First-principles data

RbTe (P-62m), at 2 GPa by HSE06 => unit-cell parameter a 9.700 angstrom, lattice parameter c 6.296 angstrom, mass per unit volume 4.138 g/cm³, average distance from each atom to its closest neighbor 3.186 angstrom, shortest bond length from Rb to its first coordination sphere 3.572 angstrom, distance from Rb to its farthest first-shell neighbor 3.634 angstrom
GaInMn<sub>2</sub>La<sub>6</sub>S<sub>14</sub> (P3, no. 143), FM by rMS-RPBEl => highest spin magnetic moment among all atomic sites 4.350 Bohr magnetons
Mo<sub>3</sub>W<sub>4</sub> (R-3m, no. 166), (0001) plane strained biaxially by +2.4% by r2SCAN-L => electronic DOS in a window of about ±0.2 eV centered on the Fermi energy 0.492 states/eV per atom
Al2PoTe2 (Imm2) by PBEsol => cell volume per atom 32.1 Å3/atom
LaTlInYSe4 (P2/m) by PBEsol => ΔH<sub>f</sub> -1.34 eV atom⁻¹
PtAl4Sn (P4/mmm) by PET-OMat-S (machine-learned potential) => incompressibility 78 GPa
Cu<sub>3</sub>Rh<sub>5</sub> (Cmmm, no. 65) by r2SCAN+rVV10 => ΔH<sub>f</sub> 0.11 eV atom⁻¹
Al<sub>5</sub>Co (P-3m1, no. 164), in the unit cell of PtAl<sub>5</sub> by r2SCAN => electronic DOS in a window of about ±0.2 eV centered on the Fermi energy 0.450 states/eV per atom, spin polarization near the Fermi level -23.81 %, highest spin magnetic moment among all atomic sites 1.077 Bohr magnetons